Pd₂NiZn (space group Pmm2); SevenNet-0 (machine-learned potential) (remark: without LO-TO splitting); top zone-centre optical mode 212 1/cm